Simulation summary

Formula & Space group & System & Functional & Remark & Result \\
\hline
rhombohedral Y$_{2}$IrPd$_{3}$ & R$\bar{3}$m & - & r²SCAN & - & density of states within about 0.2 eV of the Fermi level 0.724 states/eV per atom \\
tetragonal Cr$_{3}$RuAl$_{4}$ & P4/mmm & - & r²SCAN+rVV10 & - & density of states within about 0.2 eV of the Fermi level 0.336 states/eV per atom; spin polarisation near the Fermi level -51.91 %; largest spin moment on one atom 3.108 μB \\
D019 WCo$_{3}$ & P6$_{3}$/mmc & - & MS-PBEl & - & density of states within about 0.2 eV of the Fermi level 0.636 states/eV per atom; spin polarisation near the Fermi level 11.46 %; largest spin moment on one atom 0.504 μB \\
BaLaRu2O6 & P4/mmm & on the lattice of BaLaFe2O6 & GGA-PBEsol & - & density of states within about 0.2 eV of the Fermi level 0.767 states/eV per atom \\
rhombohedral Ba$_{2}$IrNiZn$_{6}$ & R$\bar{3}$m & - & DFT-LDA & - & density of states within about 0.2 eV of the Fermi level 0.358 states/eV per atom \\
Pt4NiCu5 & P4/mmm & +1% biaxial strain in the (001) plane & r²SCAN & doubtful & density of states within about 0.2 eV of the Fermi level 0.899 states/eV per atom; spin polarisation near the Fermi level -30.99 %; largest spin moment on one atom 0.478 μB \\
tetragonal Sr$_{2}$Pd$_{4}$As$_{3}$ & I$\bar{4}$m2 & - & r²SCAN+rVV10 & - & density of states within about 0.2 eV of the Fermi level 0.403 states/eV per atom \\
WMoTe4 & - & sheet & WC & - & density of states within about 0.2 eV of the Fermi level 0.160 states/eV per atom \\